Calculated properties

r2SCAN with spin–orbit coupling run on C10H10N4O (space group P-1) finished: spin splitting of the valence band = 0.00 meV, valence-band spin-splitting constant = 0.00 eV Å, SOC-induced conduction-band spin splitting = 0.00 meV, conduction band spin splitting parameter αc = 0.00 eV Å
r²SCAN run on Ta₄FeSi (space group P4/mcc, No. 124) finished: cell volume per atom = 16.0 Å³ per atom